First-principles data

Se5V2 (I4/mmm, #139); PET-OMAD-S (machine-learned potential); volume per atom: 33.2 Å³/atom
ZrTiH4 (C2/m); PBE; volume per atom: 8.3 Å³/atom